DFT-r2SCAN predicts that KZnP [P6₃/mmc, No. 194] has an energy above the ground-state hull of 0.0 meV per atom, a cohesive energy of 2.50 eV/atom and a density of 3.10 g/cm^3.
HSE06 + spin-orbit coupling gives holes in TlC₆OF₅ [P-1, No. 2] (remark: The holes are so heavy that they may hop rather than move in bands, which the calculation assumes) a Seebeck coefficient α for a doping density of 1e+18/cm³ at 900 K of 760 uV/K, a Seebeck coefficient α for a doping density of 1e+19/cm³ at 900 K of 562 uV/K, a Seebeck coefficient α for a doping density of 1e+20/cm³ at 900 K of 363 uV/K and a Seebeck coefficient α for a doping density of 1e+21/cm³ at 900 K of 164 uV/K.